DFT results

compound  space group  system  theory  remark  change in the relaxed work of separation per Al atom (its segregation energy from the crystal to the new surface, negative if it embrittles) [eV]  relative change in the relaxed work of separation (from the pure crystal's) [%]
elemental ruthenium  P6_3/mmc  cleavage along a (0001) plane doped with Al at Ru sites, 7.9 Al atoms/nm² (1 per 2 primitive surface cells), charge-neutral supercell, cleaved between atomic layers 2.13 Å apart  r2SCAN+rVV10 on r2SCAN geometries  the same calculation in r2SCAN missed its lab check; r2SCAN probably overstates the clean faces' magnetism  -0.89  -17.2